Computed values

Sn3NbS3Se5 (P3m1) was studied in HSE06, where its near-Fermi-level density of states (DOS, window half-width ≈ 0.4 eV) equals 0.129 states/eV per atom.
Within BEEF-vdW, CoZn6Pd (P4/mmm) (at 5 GPa) is found to have an average volume per atom of 13.5 Å3/atom.